{"formula": "gaseous Rh(C2H4)", "case": "name: (ethylene)rhodium", "xc": "binary-encounter-Bethe (BEB) theory on G0W0 levels//ωB97X-D3(BJ)", "remark": "not checked against measurements", "σ_ion (total, electron impact, 8 eV) [Å²]": 0.229, "σ_ion (total, electron impact, 10 eV) [Å²]": 1.44, "σ_ion (total, electron impact, 12 eV) [Å²]": 2.83, "σ_ion (total, electron impact, 15 eV) [Å²]": 4.89, "σ_ion (total, electron impact, 20 eV) [Å²]": 7.96, "σ_ion (total, electron impact, 30 eV) [Å²]": 11.8}
{"formula": "hexagonal NbB2", "sg": "P6/mmm", "case": "Fe_{B}", "xc": "PBEsol on r²SCAN geometries", "remark": "not checked against measurements", "solution energy of Fe relative to bulk Fe and bulk B [eV]": 0.81}
{"formula": "AlI3 on the Al/Co-terminated CoAl(110) surface at an initial Co adatom coverage of 17.6 nm⁻²", "case": "0.91 nm² cell", "xc": "rev-vdW-DF2", "remark": "a pose with a barely broken bond is lower; close to its periodic image, so may depend on the cell's size; an adsorbate has partly split; an adsorbed state may be short-lived; it may split as it lands; a ligand has nearly left the adsorbed molecule", "minimum adsorbate–surface Al–Co distance [Å]": 2.38, "minimum adsorbate–surface I–Co distance [Å]": 2.52, "maximum Al–I bond distance in the adsorbate [Å]": 3.21}
{"formula": "In-Ga-Zn oxide (amorphous, 2:2:1 metal atomic ratio)", "case": "O atom (bonded to 2 In and 1 Ga; 3.06 Å from the defect) at interstitial H (charge +1; as a hydroxyl; nearest metals In at 2.7 Å, Zn at 2.9 Å, In at 3.0 Å, Zn at 3.0 Å and In at 3.0 Å)", "xc": "HSE06 on r²SCAN geometries", "remark": "such values missed their lab check; a learned potential made the glass; includes a lasting rearrangement of the glass", "¹⁷O NMR quadrupolar coupling parameter C_Q [MHz]": 5.22}
{"formula": "Ge(110) with a monolayer of H (one on each outermost Ge atom)", "case": "etch step (*Ge)(*GeH)2GeBr + H2O(g) → (*Ge)(*GeH)GeBr(OH) + *GeH2 (H2O breaking the Ge-Ge chain bond), 1.36 nm² cell", "xc": "HSE06-D3(BJ)//r²SCAN+rVV10 with a ωB97M-V cluster correction", "remark": "r2SCAN+rVV10 missed its lab check on barriers", "E_a (from the adsorbed state) [eV]": 2.78, "barrier height relative to the separated reactants [eV]": 2.57, "reverse barrier height [eV]": 1.30}
{"formula": "a single Pt adatom at an A step (with a square microfacet) of Au(111)", "xc": "transition-state theory on r²SCAN+rVV10", "remark": "this method missed its lab check on barriers; the prefactor is assumed, and may be tenfold off; only a scale, as the barrier is under 3 kT", "single-path rate of adatom descent at the step via atomic exchange at 25 °C [s⁻¹]": 7.9e+11, "single-path rate of adatom descent at the step via atomic exchange at 100 °C [s⁻¹]": 9.1e+11, "single-path rate of adatom descent at the step via atomic exchange at 250 °C [s⁻¹]": 1.1e+12, "single-path rate of adatom descent at the step via atomic exchange at 400 °C [s⁻¹]": 1.2e+12}
{"formula": "protolytic elimination of HCl from In(NH2)2Cl + NH3 to form In(NH2)3 in the gas phase", "xc": "collision-limit rate theory on PBE0-D3(BJ)//ωB97X-D3(BJ)", "remark": "the same calculation in ωB97M-V missed its lab check on rates; no saddle was found, and the real rate may be far lower", "upper limit to log₁₀ k at 100 °C (high-pressure limit, k in cm³ molecule⁻¹ s⁻¹)": -26.0, "upper limit to log₁₀ k at 200 °C (high-pressure limit, k in cm³ molecule⁻¹ s⁻¹)": -22.5, "upper limit to log₁₀ k at 300 °C (high-pressure limit, k in cm³ molecule⁻¹ s⁻¹)": -20.1, "upper limit to log₁₀ k at 400 °C (high-pressure limit, k in cm³ molecule⁻¹ s⁻¹)": -18.5}
{"formula": "amorphous Ga-Zn oxide (Ga:Zn = 1:5)", "case": "O atom (neighbours Ga at 1.84 Å (which has 4 O), Zn at 2.03 Å (4 O), Zn at 2.09 Å (4 O), Zn at 2.17 Å (3 O); 2.99 Å from the defect) at an O vacancy holding one H (charge +1; as H on metal; the missing O was bonded to 1 Ga and 2 Zn; nearest metals Zn at 1.7 Å, Zn at 1.8 Å, Ga at 2.9 Å, Zn at 3.0 Å and Zn at 3.5 Å)", "xc": "HSE06 ΔSCF on r²SCAN geometries", "remark": "not checked against measurements; a learned potential made the glass; without the cell's charged background, about 0.2 eV higher per unit of positive charge", "E_B(O 1s) − ⟨E_B(O 1s, defect-free film)⟩ [eV]": 0.00}
{"formula": "clean (110) surface of IrO2", "case": "etch step *OH + *OH → *O + H2O(g) (H2O forming from OH and a neighbouring OH; once the site has reacted with 2 HCl), 1.20 nm² cell", "xc": "RPBE//r²SCAN+rVV10", "remark": "not checked against measurements; its electronic state is in doubt; the initial surface may have a lower form", "barrier for the reverse step, starting from the adsorbed products [eV]": 0.99}
{"formula": "originally bare rutile-type GeO2(110) slab with 5.6 O nm⁻² removed and 2 Br added in place of each", "case": "reaction O(surface) + Br2(g) → 2 Br(surface) + 1/2 O2(g), 1.07 nm² cell", "xc": "HSE06//r²SCAN+rVV10", "remark": "not checked against measurements; a rebuilt layer, which a real surface needn't reach; sensitive to the slab's thickness", "mean energy of reaction for building up this coverage from zero [eV]": 0.60}
{"formula": "C2H5(ads) → CH3CH(ads) + H(ads) on the Ir(100) surface", "xc": "RPBE//rev-vdW-DF2", "E_a from the adsorbed reactant [eV]": 0.21}
{"formula": "trigonal Cu2Al3", "sg": "P-3m1", "case": "freestanding [2-1-10]-oriented nanowire, 0.47 nm in diameter,, 5 atoms per repeat, as Al3Cu2, 300 K, current along the wire", "xc": "r²SCAN", "remark": "not checked against measurements; magnetic here, unlike the bulk, perhaps spuriously; another spin state competes", "Sharvin conductance [G₀]": 2.69, "ballistic Landauer conductance per cross-sectional area G/A [×10¹⁵ S/m²]": 1.18, "specific ballistic conductance (G/A) divided by its bulk value": 2.15, "relative conductivity σ/σ_bulk (constant-τ approximation, same τ for both)": 1.71, "fraction of the ballistic conductance carried by the more conductive spin channel [%]": 56}
{"formula": "O vacancy with 2 N in place of 2 O beside it near the interface of HfO2 on Si(001)", "case": "0.3 Å into the amorphous HfO2 from interface 1, the upper (001) face of Si against HfO2", "xc": "HSE", "remark": "one site in one model; shallow levels aren't counted; the defect moves or rebonds away from this site; includes a wider rearrangement of the stack", "thermodynamically stable charge state across the entire band gap of Si [e]": 0.00}
{"formula": "clean AlN(0001)-2×2 with Al adatoms", "case": "reaction SiH2Cl2(g) → SiH2Cl* + Cl* (dissociative adsorption; SiH2Cl goes to the Al rest atom and Cl to the Al adatom) at an adatom and the nearest rest atom (bare Al and bare Al), 1.00 nm² cell", "xc": "r²SCAN+rVV10", "remark": "other bonds change too; the product isn't quite the equation's", "ZPE correction to the reaction energy, separated reactants to product [eV]": -0.03}
{"formula": "Ta at the coincidence interface of Rh(111) with two sheets of graphene", "case": "one solute atom per 0.81 nm², matched at 13:16 surface cells, rotated by 13.9°, graphene strained by -1.6% and -1.6%", "xc": "r²SCAN+rVV10", "remark": "the same calculation in r2SCAN missed its lab check; an idealized interface, with no sites tried inside the graphene; the host has moments that may be an artifact", "Rice-Wang cohesion enhancement per segregant atom on the graphene fracture face (negative values indicate embrittlement) [eV]": 9.39, "ΔW_sep per area, solute on the graphene fracture surface [J/m^2]": 1.86}
{"formula": "an O vacancy with added 2 H near the interface of HfO2/SiO2 on Si(001) (model 2)", "case": "0.0 Å into the Si from interface 1, the upper (001) face of Si against SiO2", "xc": "HISS", "remark": "one site in one model; not checked against measurements", "ΔE_pass (molecular H2 reference, E_F at Si midgap, negative if exothermic) [eV]": -0.40}
{"formula": "interface-adjacent O interstitial in the Al2O3/GaN(0001) heterostructure", "case": "2.2 Å into the GaN from interface 1, the Ga face, (0001), of GaN against Al2O3, bonded to 4 Ga at charge +2, bonded to 3 Ga at charge -2", "xc": "HISS", "remark": "one site in one model; shallow levels aren't counted; includes a wider rearrangement of the stack; the defect moves or rebonds away from this site; its depth differs with its charge", "stable charge state at the VBM of GaN [e]": 2, "most stable defect charge when the Fermi energy is at the bottom of the GaN conduction band [e]": -2}
{"formula": "orthorhombic Al3Ni", "sg": "Pnma", "case": "rearranged defect that replaces one Al with O", "xc": "RPBE + defect scattering theory", "remark": "not checked against measurements", "Δρ_0,avg/c in the dilute limit [μΩ cm per at.%]": 47.3}
{"formula": "gaseous Si(nPr)Cl2", "case": "name: dichloro(propyl)silicon", "xc": "binary-encounter-Bethe (BEB) theory on G0W0 levels//ωB97X-D3(BJ)", "remark": "not checked against measurements", "σ_ion (total, electron impact, 70 eV) [Å²]": 18.8, "σ_ion (total, electron impact, 100 eV) [Å²]": 18.0, "σ_ion (total, electron impact, 200 eV) [Å²]": 13.8, "σ_ion (total, electron impact, 500 eV) [Å²]": 7.90, "σ_ion (total, electron impact, 1000 eV) [Å²]": 4.73}
{"formula": "anatase TiO2", "sg": "I41/amd", "case": "Y on Ti's site next to interstitial H, charge +1, spin 1/2, about Cs symmetry, nucleus: Y with 6 O at 2.14 to 2.34 Å, part of the defect, 2.34 Å from the atom with the most spin", "xc": "r²SCAN on HSE06 geometries", "remark": "a lower, rearranged state exists; the isotropic part lacks core polarization", "isotropic hyperfine constant a of yttrium-89 [MHz]": 5.06, "anisotropic ⁸⁹Y hyperfine parameter b (A∥ = a + 2b) [MHz]": -0.44}
{"formula": "Ga2O3 in the amorphous phase", "case": "O atom (bonded to 3 Ga; 3.29 Å from the defect) at an O vacancy (charge 0; the missing O was bonded to 3 Ga; nearest metals Ga at 1.6 Å, Ga at 1.7 Å, Ga at 1.8 Å, Ga at 3.2 Å and Ga at 3.4 Å)", "xc": "LAK on r²SCAN geometries", "remark": "such values missed their lab check; a learned potential made the glass", "¹⁷O NMR quadrupolar coupling parameter C_Q [MHz]": 4.26}
{"formula": "orthorhombic Sb2Se3", "sg": "Pnma", "case": "interstitial Ta", "xc": "r²SCAN+rVV10", "remark": "this charge state isn't settled", "tantalum Bader net charge at a total defect charge of +5 [e]": 1.84, "tantalum Bader net charge at a total defect charge of -1 [e]": 1.53}
{"formula": "GaN(0001), with three Cl for every four top Ga atoms", "case": "one impact of a neutral 25 eV Ar atom, incident along the normal, aimed at a point 0.1 Å from the highest Ga atom, on a line that passes 1.78 Å from Cl 1.8 Å above the top and 1.85 Å from Cl 1.8 Å above the top, slab at 0 K, depths below the host's highest atom, negative above it", "xc": "r²SCAN molecular dynamics", "remark": "one trajectory, not a mean", "distance from the projectile to the nearest atom at 1.2 fs [Å]": 3.68, "distance from the projectile to the nearest atom at 7.1 fs [Å]": 3.13, "distance from the projectile to the nearest atom at 13 fs [Å]": 2.63, "distance from the projectile to the nearest atom at 19.2 fs [Å]": 2.22, "distance from the projectile to the nearest atom at 26.1 fs [Å]": 2.05, "distance from the projectile to the nearest atom at 34.1 fs [Å]": 1.87}
{"formula": "S on N's site with added H near the interface of SiO2 on the polar faces of GaN", "case": "3.9 Å into the GaN from interface 1, the Ga face, (0001), of GaN against SiO2", "xc": "r²SCAN", "remark": "one site in one model; the same calculation in HSE06 missed its lab check", "E_t − E_v (+2/0), GaN [eV]": 2.03}
{"formula": "freestanding (001)-oriented antipolar Pbca Hf0.5Zr0.5O2 thin film with a thickness of 6 cation layers", "case": "indexed on a 10.0 × 5.2 × 5.1 Å cell, Hf and Zr in alternate planes, bare, doped with 1 La for Hf and 1 interstitial H per 53 Å² cell, dopants in the middle layers", "xc": "r²SCAN+rVV10", "remark": "not checked against measurements", "average bond-vector change from doping in the 1-from-surface cation layer, both-face mean [Å]": 0.17, "average bond-vector change from doping in the 2-from-surface cation layer, both-face mean [Å]": 0.15, "average bond-vector change from doping in the 3-from-surface cation layer, both-face mean [Å]": 0.17}
{"formula": "the reaction Mo(CH2CHCH2)Cp(CO)2* → Mo(CH2CHCH2)Cp(CO)* + CO* on Mo(110) precovered with 11.4 O per nm²", "case": "1.75 nm² cell", "xc": "harmonic transition-state theory on optB88-vdW//rev-vdW-DF2", "remark": "the same calculation in rev-vdW-DF2 missed its lab check on clean surfaces' barriers; the layer has a lower arrangement that the search missed; the layer rearranges into a higher form than its reference, and a lower one may exist; only an estimate, as no saddle converged; may be too fast, as any rise to the separated fragments isn't counted", "decadic logarithm of the reactive sticking coefficient at 300 °C in the absence of blocking by the layer": -7.9}
{"formula": "hexagonal ZnO (P63mc) with P substituting for 6.25% of the Zn atoms (2.6×10²¹ cm⁻³)", "case": "periodic array of neutral dopants, at the undoped r2SCAN lattice, site symmetry m, no spin-orbit coupling", "xc": "HSE06 on r²SCAN geometries", "remark": "not checked against measurements", "rigid-band E_F − E_CBM of the pure host at equal electron concentration [eV]": 1.760, "N(E_F) of the undoped host with rigid bands filled to the same electron concentration [per eV per cm³]": 3.1e+21}
{"formula": "gaseous Al(CF3)Cl", "case": "name: chloro(trifluoromethyl)aluminium", "xc": "G0W0@ωB97X-D3(BJ)//ωB97X-D3(BJ)", "remark": "not checked against measurements", "ionization energy of occupied level 13, counted from the highest, degenerate levels grouped [eV]": 19.3, "ionization energy of occupied level 14, counted from the highest, degenerate levels grouped [eV]": 19.8, "ionization energy of occupied level 15, counted from the highest, degenerate levels grouped [eV]": 23.2, "ionization energy of occupied level 16, counted from the highest, degenerate levels grouped [eV]": 25.4, "ionization energy of occupied level 17, counted from the highest, degenerate levels grouped [eV]": 37.8, "ionization energy of occupied level 18, counted from the highest, degenerate levels grouped [eV]": 40.3}
{"formula": "gaseous GaCl(NEt2)", "case": "name: chloro(diethylamido)gallium", "xc": "binary-encounter-Bethe (BEB) theory on G0W0 levels//ωB97X-D3(BJ)", "remark": "not checked against measurements", "electron-impact ionisation rate coefficient for Maxwellian electrons at kT = 2 eV [m³/s]": 6.6e-16, "electron-impact ionisation rate coefficient for Maxwellian electrons at kT = 3 eV [m³/s]": 4.8e-15, "electron-impact ionisation rate coefficient for Maxwellian electrons at kT = 5 eV [m³/s]": 3e-14, "electron-impact ionisation rate coefficient for Maxwellian electrons at kT = 10 eV [m³/s]": 1.5e-13}
{"formula": "cubic HfN", "sg": "Fm-3m", "case": "Sb diffusion by exchange with a vacancy, on N's site, paired with a vacancy of N", "xc": "RPBE on r²SCAN geometries", "remark": "the same calculation in r2SCAN missed its lab check", "diffusion activation energy at constant vacancy concentration [eV]": 2.60}
{"formula": "tetragonal HfSiO4", "sg": "I4_1/amd", "case": "P_{Si}-Ti_{Hf}, charge -1, spin 1, about Cs symmetry", "xc": "r²SCAN on HSE06 geometries", "total hafnium spin population [electrons]": 0.06, "total oxygen spin population [electrons]": 0.22, "total phosphorus spin population [electrons]": 0.00, "total silicon spin population [electrons]": 0.02, "total titanium spin population [electrons]": 1.69}
{"formula": "hydroxylated wz-ZnO(0001) (5.6 μ-OH nm⁻²)", "case": "Si atom (in Cl5Si2; bonded to 3 Cl and Si) of reacted Si2Cl6 (split into Cl5Si2 (on O) and Cl (on Zn)), coverage 0.92 per nm²", "xc": "PBEsol ΔSCF on r²SCAN+rVV10 geometries", "remark": "its lab check passed, but had no case like this; the slab has an unscreened polarization field; the slab's own field lowers the top's lines by roughly 0.2 eV against the substrate's; other products may be lower", "E_B(Si 2p3/2) (adsorbate-free surface E_vac = 0, calibrated to one experimental line) [eV]": 106.34}